compound & system & functional & remark & Bader charge on Mo in the ground state [e] & Mo Bader charge (core-hole state, incl. hole charge) [e] \\
\hline
bare Mo(110) slab & surface Mo atom (bonded to 10 Mo, and to N of the adsorbate; 0.4 Å above the adsorbate-free surface's top heavy atom; one of 2 alike) beside intact adsorbed Mo(NtBu)2(NMe2)2, coverage 0.65 per nm² & r2SCAN on r2SCAN+rVV10 geometries & at best metastable, as a reacted form is lower & 0.48 & 0.01 \\